First-principles data

When AsHf8Ni4P3 [Cm, monoclinic] is calculated with r2SCAN+rVV10 (remark: doubtful: it includes the strain energy of another functional's geometry), the formation energy referenced to the P21/m phases of Hf2NiP and Hf2NiAs is 2.350 meV/atom.